Computed values

Task: estimate the GGA-PBEsol result for orthorhombic Al3 N4 Y1 (space group Cmmm).
Answer: density 4.721 g/cm^3, average nearest-neighbor distance ⟨dNN⟩ 2.081 Å, lattice parameter a 6.095 Å, lattice parameter b 8.523 Å, c-axis length 3.059 Å and mean Al–neighbor distance (6 nearest neighbors) 2.115 Å

Q: What does GGA-PBE give for the (110) surface of zinc-blende AlAs (space group F-43m) (12.2 Å film)?
A: The electron affinity (EA) is 4.29 eV.
In experiments on AlAs (zincblende, F-43m), the electron affinity is 3.5 eV (298 K).

Task: estimate the GGA-PBE result for Bi at the Ge position in tetragonal Fe1 Ge1 Ni2 (space group P4/mmm) (25% Bi) (remark: not the ground state).
Answer: average DOS within approximately ±0.4 eV of the Fermi level 0.890 states/eV per atom, spin polarisation of the electronic states near the Fermi level -44.24 %, M_tot per cell 9.232 Bohr magnetons and largest single-site spin moment (m_max) 2.115 Bohr magnetons

Q: What does GGA-PBEsol give for a neutral vacancy on the Ta sublattice (site 1 of 3) in rhombohedral Mo3 Ta3 W1 (space group R3m) (28-atom cell)?
A: The average DOS within approximately ±0.4 eV of the Fermi level is 0.667 states/eV per atom.

Task: estimate the GGA-PBE result for monoclinic Ni3 Te2 (space group P2_1/m).
Answer: average DOS within approximately ±0.2 eV of the Fermi level 0.886 states/eV per atom

Task: estimate the GGA-PBE result for orthorhombic ordered Si0.5Ge0.5 (space group Pmma).
Answer: lattice parameter a 3.963 Å, lattice parameter b 3.973 Å, c-axis length 5.609 Å, density 3.787 g/cm^3, average nearest-neighbor distance ⟨dNN⟩ 2.410 Å and minimum pair distance r_min (H atoms omitted) 2.389 Å

Task: estimate the rev-vdW-DF2 result for As substituting for Se (next to 3 Mo) in SnMoSe4 (space group P-6m2) (1 in 16).
Answer: lattice parameter a 3.553 Å, c-axis length 12.34 Å, ⟨dNN⟩ (dopant site, 3-fold coordination) 2.603 Å and per-atom volume change ΔV/V0 -1.903 %

Task: estimate the WC result for Bi at the Si position (site 2 of 3) in monoclinic ordered Sn1.5Si1.5N4 (space group Pm) (1 in 6) (remark: doubtful).
Answer: M_tot per cell 0.500 Bohr magnetons and largest single-site spin moment (m_max) 0.112 Bohr magnetons

Task: estimate the GGA-PBEsol result for a (100)-oriented monoclinic Cu1 Ni1 surface (space group C2/m) (6.2 Å film).
Answer: electron work function 4.63 eV

Task: estimate the EAM (force field) result for CoPd2Ni (space group Pmmm).
Answer: Hill-averaged shear modulus GH 56.32 GPa, isotropic Young's modulus in the Voigt–Reuss–Hill (VRH) scheme 152.5 GPa, isotropic Poisson ratio (VRH) 0.354, longitudinal acoustic velocity (polycrystalline average) 4.884 km s⁻¹, transverse sound velocity vt of the polycrystalline aggregate 2.324 km s⁻¹ and Debye temperature ΘD from the average sound velocity 329.7 K

Task: estimate the GGA-PBEsol result for a neutral Ag vacancy in Ag (space group Fm-3m) (27-atom cell) (remark: doubtful).
Answer: average DOS within approximately ±0.4 eV of the Fermi level 0.249 states/eV per atom

Q: What does r²SCAN+D3(BJ) give for an ultrathin sheet of monoclinic Cl6 Ge1 Zn1 (space group C2) (1 layer)?
A: The electron affinity (EA) is 4.91 eV.

Task: estimate the GGA-PBEsol result for a (11-20)-oriented rhombohedral Bi1 Ga1 In1 Sb1 surface (space group R3m) (6.8 Å film).
Answer: specific surface energy 0.40 J m-2

Q: What does GGA-PBE give for Ni at the Al position (site 1 of 2) in monoclinic ordered Ga0.5Al0.5P (space group Cm) (12.5% Ni) (remark: doubtful: the moment doesn't fit the electron count, so bands are partly filled on this k-mesh)?
A: The M_tot per cell is 2.247 Bohr magnetons and the largest single-site spin moment (m_max) is 0.858 Bohr magnetons.

Task: estimate the GGA-PBEsol result for rhombohedral C1 O1 Ti2 (space group R-3m).
Answer: average DOS within approximately ±0.2 eV of the Fermi level 0.413 states/eV per atom, Hill-averaged shear modulus GH 147.4 GPa, isotropic Young's modulus in the Voigt–Reuss–Hill (VRH) scheme 367.9 GPa, elastic stiffness c11 444.5 GPa, elastic stiffness c12 147.8 GPa and elastic stiffness c13 148.7 GPa

Q: What does PW91 give for I substituting for Se (site 3 of 4) in MgZn4SSe4 (space group Cm) (1 in 12) (remark: doubtful: it includes the strain energy of another functional's geometry)?
A: The ΔE_sub is 1.91 eV.